compound  symmetry  system  theory  remark  result
Mg5ZnO6  C2/m  interstitial Mg  hybrid DFT (HSE06)  further charges may be stable  E(2+/+) - E_VBM 4.80 eV; E_CBM - E(2+/+) 0.70 eV; E(+/0) - E_VBM 4.98 eV; E_CBM - E(+/0) 0.52 eV
CeHf3O8  P-1  O vacancy, site 2i at 0.07 0.98 0.62  r2SCAN with HSE06 band edges  further charges may be stable  E(2+/+) - E_VBM 2.71 eV; E_CBM - E(2+/+) 1.21 eV
GaO  P41212  N on O's site  r2SCAN with HSE06 band edges  further charges may be stable  E(0/-) - E_VBM 1.67 eV; E_CBM - E(0/-) 3.19 eV
C-type scandium oxide  -  pair made of magnesium substituting for scandium and aluminum substituting for scandium  DFT (r2SCAN)  the host may rearrange around Al_Sc–Mg_Sc(+1); the host may rearrange around Al_Sc–Mg_Sc(+2)  E(2+/+) - E_VBM -0.19 eV
BaZnAsF  #129  potassium substituting for barium  r2SCAN with HSE06 band edges  -  E(0/-) - E_VBM 0.04 eV; E_CBM - E(0/-) 0.97 eV
α-tellurium dioxide  -  nitrogen substituting for oxygen  hybrid DFT (HSE06)  -  E(3+/2+) - E_VBM 1.16 eV; E_CBM - E(3+/2+) 3.00 eV
AgSO3F  P21  O on F's site, site 2a at 0.26 0.12 0.53  hybrid DFT (HSE06)  further charges may be stable  E(0/-) - E_VBM 1.00 eV; E_CBM - E(0/-) 3.39 eV
zircon-type ScAsO4  I41/amd  Sc vacancy  hybrid DFT (HSE06)  further charges may be stable  E(+/-) - E_VBM 1.45 eV; E_CBM - E(+/-) 4.55 eV; E(-/3-) - E_VBM 2.02 eV; E_CBM - E(-/3-) 3.98 eV
monoclinic zirconia  -  pair made of silicon substituting for zirconium and niobium substituting for zirconium  hybrid DFT (HSE06)  some electrons of Nb_Zr–Si_Zr(-2) may be the host's own  E(-/2-) - E_VBM 4.78 eV; E_CBM - E(-/2-) 0.43 eV; E(2-/3-) - E_VBM 5.01 eV; E_CBM - E(2-/3-) 0.19 eV
ordered Cd₀.₂₅Zn₀.₇₅Se  #115  selenium on the zinc site, Wyckoff 1d, x = 0, y = 0, z = 0.5  r2SCAN+rVV10 with HSE06 band edges  -  E(-/2-) - E_VBM 1.73 eV; E_CBM - E(-/2-) 0.38 eV
tetradymite-type Sb₂Te₂Se  -  antimony interstitial  hybrid DFT (HSE06)  further charges may be stable  E(3+/2+) - E_VBM 0.35 eV; E_CBM - E(3+/2+) 0.00 eV; E(2+/+) - E_VBM 0.35 eV; E_CBM - E(2+/+) 0.00 eV; E(+/0) - E_VBM 0.35 eV; E_CBM - E(+/0) 0.00 eV
6H-Ba₄Ta₂O₉  #176  chlorine substituting for oxygen, atomic position 12i: 0.11, 0.36, 0.61  r2SCAN with HSE06 band edges  further charges may be stable  E(+/0) - E_VBM 4.31 eV; E_CBM - E(+/0) 1.28 eV; E(0/-) - E_VBM 4.82 eV; E_CBM - E(0/-) 0.77 eV